titanium disilicide in Fddd, No. 70, S interstitial (Sᵢ), another low-energy configuration, substitutional S on the Si sublattice with the ejected Si left off-lattice, S with 5 Ti and 7 Si neighbors and 0.06 Å from the closest Si site of the perfect crystal
functional: RPBE on rescaled r2SCAN geometries
remark: not checked against measurements; the lowest interstitial has a host atom off its site, which may take a high barrier to reach
relative energy (above r2SCAN's most stable site, which has S next to 5 Ti and 4 Si, host Si displaced off the lattice sites; without zero-point energy): 0.08 eV